Computed values

Q: What does r²SCAN+rVV10//rev-vdW-DF2 give for the reaction cyclo[C(CF3)CHC(CF3)OSiHO]* → cyclo[C(CF3)CHC(CF3)OSiO]* + H* on Rh(111) (remark: not checked against measurements; the slab's lower magnetic state isn't used)?
A: The reaction energy with each species adsorbed separately is 0.20 eV.